First-principles data

1. a Si vacancy with added 3 H near the interface of amorphous SiO2 on amorphous InGaZnO4, 1.8 Å into the amorphous SiO2 from interface 1: r2SCAN meta-GGA (remark: one site in one model; one charge is only metastable; includes a wider rearrangement of the stack; the same calculation in HSE06 missed its lab check) (+2/+1) charge transition level above the a-InGaZnO4 VBM -0.22 eV